| crystal | case | theory | largest Ni–ligand distance in the first coordination shell [Å] | strain perpendicular to the (001) plane [%] |
|---|---|---|---|---|
| MnP-type nickel monogermanide | under biaxial strain of -3% in the (001) plane | DFT-r2SCAN | 2.921 | 3.741 |